Compound  Symmetry  System  Method  Remark  Result  expt.
Co1 Mg1 O2  Pmn2₁, #31  (100) facet, slab thickness = 6.6 Å  PBE0  not the ground state  ionization potential 6.02 eV  -
Al2 N5 Sc3  C2/m, #12  -  DFT-PBE  doubtful  average electron effective mass 0.32 m0  -
TiO₂-B  -  (001) facet, slab thickness = 12.4 Å  PBEsol+U  doubtful: it includes the strain energy of another functional's geometry  surface energy 0.60 J/m2  TiO2 (rutile, P42/mnm): mean surface energy = 2.2 J/m² (surface enthalpy)
As2 O1 Si2  Cmc2₁, #36  -  DFT-PBEsol  -  atomic volume 19.7 Å^3/atom  -